Q: What does r2SCAN give for TiVSnC in P-3m1?
A: The quadrupole coupling size (V) is 1.86 MHz, the highest NQR line (V) is 0.400 MHz, the field gradient Vzz (Sn) is -27.9 ×10²¹ V/m² and the field gradient's asymmetry (Sn) is 0.00.

Task: estimate the r2SCAN result for TaNb14Ge in P4/mmm.
Answer: elastic constant (C11) 243 GPa, elastic constant (C12) 140 GPa, elastic constant (C13) 140 GPa, elastic constant (C33) 244 GPa, elastic constant (C44) 25.9 GPa and elastic constant (C66) 31.7 GPa

Q: What does r2SCAN+rVV10 shifted to the HSE06 gap give for K2NdTbSe4 in P2/m (remark: 4f levels left out)?
A: The calculated onset above band gap is 0.63 eV, the onset of direct absorption at 10 per μm is 3.41 eV, the direct absorption at 589 nm is 0.00 per μm and the efficiency of an ideal solar cell 0.5 μm thick by direct absorption is 2.5 %.

Task: estimate the r2SCAN+SOC result for TlBa2BiS5 in Cmc21.
Answer: valence spin splitting 2 meV, conduction spin splitting 0.00 meV and conduction spin splitting coefficient α 0.26 eV Å